DFT results

PBE0-D3(BJ)//ωB97X-D3(BJ) gives the gas-phase dissociative ionization e⁻ + Al(allyl)3 → Al(allyl)2 + allyl⁺ + 2 e⁻ (remark: not checked against measurements) a thermodynamic threshold (T = 0 K) of 10.71 eV.
PBE0-D3(BJ)//ωB97X-D3(BJ) predicts that the gas-phase dissociative ionization e⁻ + TiCl3(StBu) → TiCl3⁺ + StBu + 2 e⁻ (remark: not checked against measurements) has a thermodynamic threshold (T = 0 K) of 11.69 eV.
PBE0-D3(BJ)//ωB97X-D3(BJ) predicts that the gas-phase dissociative ionization e⁻ + Ni(OH)(acac) → Ni(OH) + acac⁺ (rearranged) + 2 e⁻ (acac: acetylacetonato) (remark: not checked against measurements) has a thermodynamic threshold (T = 0 K) of 12.56 eV.
PBE0-D3(BJ)//ωB97X-D3(BJ) predicts that the gas-phase ion-pair formation e⁻ + Si(vinyl)F3 → SiF3⁻ + C2H3⁺ + e⁻ (remark: not checked against measurements) has a thermodynamic threshold (T = 0 K) of 10.87 eV.
CCSD(T)//ωB97X-D3(BJ) predicts that the gas-phase reaction e + MnOF2 → MnOF + F⁺ + 2e (remark: not checked against measurements; some of this molecule's thresholds have a large triples correction; spin-contaminated) has a thermodynamic threshold (T = 0 K) of 21.59 eV.
B2GP-PLYP-D3(BJ)//ωB97X-D3(BJ) gives the gas-phase dissociative ionization e⁻ + ZrCpH → ZrH + Cp⁺ + 2 e⁻ (remark: not checked against measurements; a ground state's spin is unsure) a thermodynamic threshold (T = 0 K) of 13.14 eV.
CCSD(T)//ωB97X-D3(BJ) predicts that the gas-phase EI fragmentation SnF2Cl + e⁻ → [SnFCl]⁺ + F + 2e⁻ (remark: not checked against measurements) has a thermodynamic threshold (T = 0 K) of 13.23 eV.
r²SCAN-D4//ωB97X-D3(BJ) gives the gas-phase dissociative electron attachment e⁻ + MoCp2(OMe)2 → MoCp(OMe)2⁻ + Cp (remark: not checked against measurements) a thermodynamic threshold (T = 0 K) of 1.53 eV.
ωB97M-V//ωB97X-D3(BJ) predicts that MoH⁻ formation by electron attachment to gas-phase MoH2 with loss of a neutral hydrogen atom (remark: not checked against measurements; a ground state's spin is unsure) has a thermodynamic threshold (T = 0 K) of 1.91 eV.
PBE0-D3(BJ)//ωB97X-D3(BJ) gives the gas-phase dissociative ionization e⁻ + GaCl(OEt) → Ga(OEt) + Cl⁺ + 2 e⁻ (remark: not checked against measurements) a thermodynamic threshold (T = 0 K) of 15.22 eV.
B2GP-PLYP-D3(BJ)//ωB97X-D3(BJ) predicts that the gas-phase dissociative ionization e⁻ + AcOMe → OAc⁺ (rearranged) + CH3 + 2 e⁻ (parent molecule: methyl acetate) (remark: this method's mean absolute error is over its lab check's limit) has a thermodynamic threshold (T = 0 K) of 11.23 eV.
ωB97M-V//ωB97X-D3(BJ) gives the gas-phase dissociative ionization e⁻ + Mo(NtBu)2F2 → Mo(NtBu)2F + F⁺ + 2 e⁻ (remark: not checked against measurements) a thermodynamic threshold (T = 0 K) of 22.80 eV.
B2GP-PLYP-D3(BJ)//ωB97X-D3(BJ) predicts that the gas-phase ion-pair formation e⁻ + RhCp(C2H4)(CO) → Rh(C2H4)(CO)⁺ + Cp⁻ + e⁻ (remark: not checked against measurements; a ground state's spin is unsure) has a thermodynamic threshold (T = 0 K) of 9.45 eV.
PBE0-D3(BJ)//ωB97X-D3(BJ) predicts that the gas-phase dissociative ionization e⁻ + AlMe(NH3) → Al(NH3)⁺ + CH3 + 2 e⁻ (remark: not checked against measurements) has a thermodynamic threshold (T = 0 K) of 7.89 eV.
PBE0-D3(BJ)//ωB97X-D3(BJ) predicts that the gas-phase dissociative electron attachment e⁻ + BMe2(NEtMe) → BMe2 + NEtMe⁻ (remark: not checked against measurements) has a thermodynamic threshold (T = 0 K) of 4.56 eV.
r²SCAN-D4//ωB97X-D3(BJ) gives the gas-phase dissociative electron attachment e⁻ + TiCl2(OtBu) → TiCl(OtBu)⁻ + Cl (remark: not checked against measurements) a thermodynamic threshold (T = 0 K) of 4.19 eV.
CCSD(T)//ωB97X-D3(BJ) gives the gas-phase dissociative ionization e⁻ + VO(OMe)2 → VO(OMe) + OCH3⁺ (rearranged) + 2 e⁻ (remark: not checked against measurements; some of this molecule's thresholds have a large triples correction) a thermodynamic threshold (T = 0 K) of 11.80 eV.
CCSD(T)//ωB97X-D3(BJ) predicts that Li⁺ formation with allyl radical loss by electron impact in the gas phase (e + Li(C3H5) → Li⁺ + C3H5 + 2e) (remark: not checked against measurements) has a thermodynamic threshold (T = 0 K) of 7.53 eV.
ωB97M-V//ωB97X-D3(BJ) gives the gas-phase dissociative ionization e⁻ + Zn(CH2Ph)Cl → Zn(CH2Ph) + Cl⁺ + 2 e⁻ (remark: not checked against measurements) a thermodynamic threshold (T = 0 K) of 17.57 eV.
r²SCAN-D4//ωB97X-D3(BJ) gives the gas-phase ion-pair formation e⁻ + SiMe(OH) → SiMe⁺ + OH⁻ + e⁻ (remark: not checked against measurements) a thermodynamic threshold (T = 0 K) of 10.64 eV.
CCSD(T)//ωB97X-D3(BJ) predicts that the gas-phase ion-pair formation e⁻ + InMe2(NCO) → InMe(NCO)⁺ + CH3⁻ + e⁻ (remark: not checked against measurements) has a thermodynamic threshold (T = 0 K) of 9.63 eV.
r²SCAN-D4//ωB97X-D3(BJ) predicts that the gas-phase ion-pair formation e⁻ + MoO2(NH2) → MoO(NH2)⁺ + O⁻ + e⁻ (remark: not checked against measurements) has a thermodynamic threshold (T = 0 K) of 13.02 eV.
B2GP-PLYP-D3(BJ)//ωB97X-D3(BJ) predicts that the gas-phase dissociative ionization e⁻ + GeCl3(dmp) → GeCl3 + dmp⁺ (rearranged) + 2 e⁻ (dmp: 3-dimethylaminopropyl) (remark: not checked against measurements) has a thermodynamic threshold (T = 0 K) of 8.36 eV.
B2GP-PLYP-D3(BJ)//ωB97X-D3(BJ) predicts that non-resonant production of the Ta⁺/F⁻ ion pair by electron impact on gaseous TaF (remark: not checked against measurements; spin-contaminated; an atom's spin-orbit lowering may be too small) has a thermodynamic threshold (T = 0 K) of 10.14 eV.